Calculated properties

According to TASK, interstitial O near the a-ZrO2/a-Al2O3 interface (within amorphous Al2O3, 5.1 Å off interface 2, attached to 2 O in charge state q = +2, to 3 Al in charge state q = -2) (remark: one site in one model; shallow levels aren't counted; the defect moves or rebonds away from this site; its depth differs with its charge) has a stable charge state q at EF = EV (amorphous ZrO2) of 2 e and a stable charge state at the CBM of amorphous ZrO2 of -2 e.